Computed values

At the PET-MAD-S 1.6 (machine-learned potential) level, Sn3GeS8 (P1) shows a Voigt–Reuss–Hill shear modulus of 6.98 GPa, a polycrystalline Young's modulus (Hill) of 17.67 GPa, a maximum zone-centre phonon frequency ω_max of the modelled cell of 412.7 cm^-1, an energy of mixing ΔE_mix (reference states: SnS2 and GeS2, both in space group P21) of -6.736 meV atom⁻¹, a Poisson's ratio (Voigt–Reuss–Hill average) of 0.266 and a polycrystalline longitudinal elastic wave velocity vl of 2.552 km s⁻¹. At the HISS level, In2SbSe (P4/mmm) (in the In2SbTe lattice) shows a computed bandgap energy of 0.0 eV. According to r2SCAN+SOC, YTe2 (P4/nmm) has an average volume per atom of 29 Å³/atom. According to r2SCAN, Al2SiTe (I-42d) has a harmonic average of the effective mass of holes over crystal directions of 0.271 mₑ. According to LDA, MoSi2-type Au2Al has an average volume per atom of 16 Å³/atom. At the DD-r2SCANH+SOC level, CsLaO2 (P63/mmc) shows a computed lowest direct bandgap of 5.282 eV. At the LDA+SOC level, Sc2ZrAlN (P4/mmm) shows an electronic DOS in a window of about ±0.2 eV centered on the Fermi energy of 0.509 states/eV per atom. According to PBEsol, PoAl2S4 (I4/m) has a ⟨ε∞⟩ of 7.078, a long-wavelength refractive index n∞ averaged over polarisation directions of 2.660 and a refractive index difference ne − no of -0.477.